With LDA, we obtain for monoclinic Rb₂LiAgThO₄ in Cm, monoclinic (remark: doubtful: the cell and its end members may not have kept one structure) a Rb₂Li₂ThO₄–Rb₂Ag₂ThO₄ mixing energy (C2/m endmembers as reference) of 14.39 meV/atom.